First-principles data

Within DFT (PBEsol), Sr2CuF6 in P21 is found to have a net magnetization of 0.00 μB per atom.